{"compound": "Ge:ZrO2, monoclinic P21/c, with Ge on 3.12% of cation sites and uncompensated V_O on 1.56% of O sites", "system": "stress-free, one quasi-random Zr31GeO63 cell", "method": "HSE06 hybrid DFT", "remark": "not checked against measurements", "theoretical band gap (counting any defect levels) [eV]": 3.57}
{"compound": "h-BN-like Al0.67Sc0.33N with 8.33% Ga substitution on the cation sublattice, layers constrained to be planar", "system": "clamped to the wurtzite phase's (0001) plane at -1% biaxial strain, one quasi-random Al28Sc16Ga4N48 cell", "method": "DFT-LDA", "remark": "the same calculation in HSE06 missed its lab check", "theoretical band gap (counting any defect levels) [eV]": 1.40}
{"compound": "antipolar Pbca polymorph of Hf0.5Zr0.5O2 containing 3.12% gadolinium in its cation sublattice and 1.56% fluorine in its anion sublattice", "system": "stress-free, one quasi-random Zr16Hf15GdO63F cell", "method": "DFT-LDA", "remark": "not checked against measurements; 4f levels left out", "theoretical band gap (counting any defect levels) [eV]": 3.99}
{"compound": "rutile-type TiO2 with 2 substitutional Ga on the Ti sublattice and 1 vacancy on the O sublattice per 8-formula-unit cell", "system": "lowest arrangement found, (001) film at -2% biaxial strain, space group Cm", "method": "HSE06 on r2SCAN+rVV10 geometries", "remark": "not checked against measurements", "theoretical band gap [eV]": 3.69}
{"compound": "antipolar orthorhombic (Pbca) HfO2 with Al on 6.25% of the cation sites and compensating vacancies on 1.56% of the O sites, with the dopants filling adjacent cation planes in turn, normal to the polar phase's b axis", "system": "stress-free, Hf30Al2O63 cell", "method": "DFT (PBEsol)", "remark": "not checked against measurements", "theoretical band gap (counting any defect levels) [eV]": 3.83}
{"compound": "wz-Al0.75Sc0.25N with a cation-site Y concentration of 16.7%", "system": "(0001) film at -1% biaxial strain, one quasi-random Al28Sc12Y8N48 cell, uniform polarization reversal through the layered hexagonal structure", "method": "HSE06 on r2SCAN+rVV10 geometries", "theoretical band gap (at the transition state) [eV]": 2.40}
{"compound": "wurtzite AlN with 4.17% Zn and 2.08% Ta on the cation sublattice", "system": "stress-free, one quasi-random Al45Zn2TaN48 cell", "method": "HSE06 on r2SCAN+rVV10 geometries", "remark": "this method missed its lab check", "theoretical band gap (counting any defect levels) [eV]": 4.19}
{"compound": "tetragonal (P42/nmc) Hf0.5Zr0.5O2 doped with 3.12 at.% C (cation basis)", "system": "stress-free, one quasi-random Zr16Hf15CO64 cell", "method": "HSE06 hybrid DFT", "remark": "not checked against measurements; the tetragonal cell is distorted, and is tetragonal only on average", "theoretical band gap (counting any defect levels) [eV]": 5.83}
{"compound": "vacancy-compensated La-doped Pca2₁ HfO2, La on 6.25% of cation sites and vacancies on 1.56% of O sites", "system": "(111) film at +1% biaxial strain, one quasi-random Hf30La2O63 cell", "method": "DFT (PBEsol)", "remark": "not checked against measurements", "theoretical band gap (counting any defect levels) [eV]": 3.52}
{"compound": "rutile cell of 8 TiO2 formula units with substitution of 1 Y for Ti and 1 Cl for O", "system": "lowest arrangement found, stress-free, space group Cm", "method": "r2SCAN+rVV10", "remark": "not checked against measurements; its symmetry isn't settled", "theoretical band gap [eV]": 2.58}
{"compound": "wz-GaN with a cation-site Gd concentration of 16.7%", "system": "(0001) film at -2% biaxial strain, one quasi-random Ga40Gd8N48 cell, uniform polarization reversal through the layered hexagonal structure", "method": "HSE06 on r2SCAN+rVV10 geometries", "remark": "4f levels left out", "theoretical band gap (at the transition state) [eV]": 2.63}
{"compound": "wz-GaN with a cation-site Lu concentration of 16.7%", "system": "(0001) film at -1% biaxial strain, one quasi-random Ga40Lu8N48 cell", "method": "DFT-LDA", "remark": "the same calculation in HSE06 missed its lab check", "theoretical band gap (counting any defect levels) [eV]": 2.32}
{"compound": "tetragonal (P42/nmc) ZrO2 with Ca on 3.12% of the cation sites and compensating vacancies on 1.56% of the O sites", "system": "stress-free, one quasi-random Zr31CaO63 cell", "method": "DFT-LDA", "remark": "not checked against measurements", "theoretical band gap (counting any defect levels) [eV]": 3.83}
{"compound": "tetragonal (P42/nmc) ZrO2 with Gd on 6.25% of the cation sites, Si on 3.12% of the cation sites and compensating vacancies on 1.56% of the O sites", "system": "stress-free, one quasi-random Zr29Gd2SiO63 cell", "method": "DFT-LDA", "remark": "not checked against measurements; 4f levels left out", "theoretical band gap (counting any defect levels) [eV]": 4.06}
{"compound": "perovskite SrTiO3 with 1 Ti replaced by Hf in a supercell of 4 formula units", "system": "(111) film clamped to the lattice of SrRuO3, space group P1", "method": "HSE06 on r2SCAN+rVV10 geometries", "remark": "not checked against measurements; for one orientation of the dopants", "theoretical band gap [eV]": 3.63}
{"compound": "wurtzite GaN with Mg on 16.7% of the cation sites and Zr on 16.7% of the cation sites", "system": "stress-free, one quasi-random Ga32Mg8Zr8N48 cell, uniform polarization reversal through the layered hexagonal structure", "method": "HSE06 on r2SCAN+rVV10 geometries", "theoretical band gap (at the transition state) [eV]": 2.40}
{"compound": "tetragonal (P42/nmc) ZrO2 doped with 9.38 at.% Ge (cation basis)", "system": "stress-free, one quasi-random Zr29Ge3O64 cell", "method": "HSE06 hybrid DFT", "remark": "not checked against measurements", "theoretical band gap (counting any defect levels) [eV]": 5.82}
{"compound": "wz-AlN with a cation-site Lu concentration of 8.33%", "system": "(0001) film at 0% biaxial strain, one quasi-random Al44Lu4N48 cell", "method": "HSE06 on r2SCAN+rVV10 geometries", "remark": "this method missed its lab check", "theoretical band gap (counting any defect levels) [eV]": 5.18}
{"compound": "polar orthorhombic HfO2 containing Si on 6.25% of cation sites and uncompensated V_O on 3.12% of O sites", "system": "stress-free, one quasi-random Hf30Si2O62 cell, lowest unconstrained path found for polarization reversal in 32 formula units", "method": "HSE06 on r2SCAN+rVV10 geometries", "remark": "the saddle is unconfirmed", "theoretical band gap (at the transition state) [eV]": 2.21}
{"compound": "(010) 180° domain wall in orthorhombic Pca21 ZrO2", "system": "with the tetragonal pattern kept and the polar layers in register, at -2% biaxial strain across the polar axis", "method": "r2SCAN+rVV10", "remark": "not checked against measurements", "theoretical band gap (of a single domain, on the supercell's k-mesh) [eV]": 4.38, "theoretical band gap (with the walls, on the supercell's k-mesh) [eV]": 4.34, "valence band edge relative to a single domain's [eV]": 0.07, "conduction band edge relative to a single domain's [eV]": 0.03}
{"compound": "vacancy-compensated Gd-doped Pca2₁ ZrO2, Gd on 6.25% of cation sites and vacancies on 1.56% of O sites", "system": "(001) film at +1% biaxial strain, one quasi-random Zr30Gd2O63 cell", "method": "HSE06 on r2SCAN+rVV10 geometries", "remark": "not checked against measurements; 4f levels left out", "theoretical band gap (counting any defect levels) [eV]": 5.00}
{"compound": "m-Hf0.5Zr0.5O2 (space group P21/c) with substitutional V at 12.5% of cation sites and N at 6.25% of anion sites", "system": "stress-free, one quasi-random Hf14Zr14V4O60N4 cell", "method": "HSE06 on r2SCAN+rVV10 geometries", "remark": "not checked against measurements", "theoretical band gap (counting any defect levels) [eV]": 3.60}
{"compound": "antipolar Hf0.5Zr0.5O2 (orthorhombic, Pbca, No. 61) with cation-site occupancies of 12.5% Gd and 6.25% Ge and a compensating O-site vacancy fraction of 3.12%", "system": "stress-free, one quasi-random Hf13Zr13Gd4Ge2O62 cell", "method": "r2SCAN meta-GGA", "remark": "not checked against measurements; 4f levels left out", "theoretical band gap (counting any defect levels) [eV]": 4.18}
{"compound": "perovskite BaTiO3 with 2 Ti replaced by Hf in a supercell of 8 formula units", "system": "one quasi-random cell, stress-free, space group Cm", "method": "HSE06 on r2SCAN+rVV10 geometries", "remark": "not checked against measurements", "theoretical band gap [eV]": 3.99}